Simulation summary

Crystal & System & Functional & Remark & Result \\
\hline
gaseous SnCl2(NEt2)⁻ & singlet, anion of: dichloro(diethylamido)tin & ωB97X-D3(BJ) & - & ZPVE 3.824 eV \\
gaseous Ta(NEt2)2⁺ & singlet, rearranged, cation of: bis(diethylamido)tantalum & ωB97X-D3(BJ) & a ground state's spin is unsure & ZPVE 7.619 eV \\
gaseous CrI⁻ & septet, anion of: chromium monoiodide & ωB97X-D3(BJ) & a ground state's spin is unsure & ZPVE 0.010 eV; harmonic wavenumber (ω$_{e}$) 156 cm^-1 \\
gaseous AsH(NH2)⁺ & singlet, cation of: amidohydridoarsenic & ωB97X-D3(BJ) & - & ZPVE 0.948 eV; minimum harmonic frequency ω$_{min}$ 749 cm^-1; highest harmonic vibrational frequency 3636 cm^-1 \\
gaseous Sn(SMe)4⁺ & doublet, cation of: tetrakis(methanethiolato)tin & ωB97X-D3(BJ) & - & ZPVE 4.301 eV \\
gaseous SnH3Et⁻ & doublet, anion of: ethyltrihydridotin & ωB97X-D3(BJ) & the ion is at best metastable & ZPVE 2.166 eV \\
gaseous SiF3⁻ & singlet, anion of: silicon trifluoride & ωB97X-D3(BJ) & - & ZPVE 0.190 eV \\
gaseous IrO2I2 & name: diiododioxoiridium & ωB97X-D3(BJ) & - & ZPVE 0.189 eV; minimum harmonic frequency ω$_{min}$ 70 cm^-1; highest harmonic vibrational frequency 1010 cm^-1 \\